{"compound": "Al4FeGe2Y2", "space_group": "I4/mmm, no. 139", "method": "r²SCAN", "d ln μ/d ln V of the magnetic moment μ": 2.74, "inverse volume compressibility [GPa]": 91.4}
{"compound": "Y4Mn7Ge6", "space_group": "Im-3m", "method": "r²SCAN", "d ln μ/d ln V of the magnetic moment μ": 0.62, "inverse volume compressibility [GPa]": 82.3}
{"compound": "FeGaNiTi", "space_group": "F-43m, no. 216", "method": "r²SCAN", "d ln μ/d ln V of the magnetic moment μ": 2.21, "inverse volume compressibility [GPa]": 167}
{"compound": "Al3Co2Y", "space_group": "P6/mmm, no. 191", "method": "r²SCAN", "d ln μ/d ln V of the magnetic moment μ": 3.33, "inverse volume compressibility [GPa]": 115}
{"compound": "Co2MgSn2", "space_group": "Pmmn, no. 59", "method": "r²SCAN", "d ln μ/d ln V of the magnetic moment μ": 3.47, "inverse volume compressibility [GPa]": 83.0}
{"compound": "La9InSn2", "space_group": "P4/mmm", "method": "r²SCAN", "d ln μ/d ln V of the magnetic moment μ": 9.51, "inverse volume compressibility [GPa]": 40.9}
{"compound": "Y4Ga3Si", "space_group": "Pmm2", "method": "r²SCAN", "d ln μ/d ln V of the magnetic moment μ": 0.19, "inverse volume compressibility [GPa]": 76.8}
{"compound": "SrIr2Sb2", "space_group": "P4/nmm", "method": "r²SCAN", "d ln μ/d ln V of the magnetic moment μ": 7.81, "inverse volume compressibility [GPa]": 114}
{"compound": "CdCeTl", "space_group": "P63/mmc, no. 194", "method": "r²SCAN", "d ln μ/d ln V of the magnetic moment μ": -0.01, "inverse volume compressibility [GPa]": 50.2}
{"compound": "GaTi5Zn4", "space_group": "P4/mmm, no. 123", "method": "r²SCAN", "d ln μ/d ln V of the magnetic moment μ": 0.74, "inverse volume compressibility [GPa]": 117}
{"compound": "Mn4FeCo10Si5", "space_group": "R-3m", "method": "r²SCAN", "d ln μ/d ln V of the magnetic moment μ": 0.27, "inverse volume compressibility [GPa]": 236}
{"compound": "La2CoRuGe2", "space_group": "P-4m2", "method": "r²SCAN", "d ln μ/d ln V of the magnetic moment μ": 16.9, "inverse volume compressibility [GPa]": 60.8}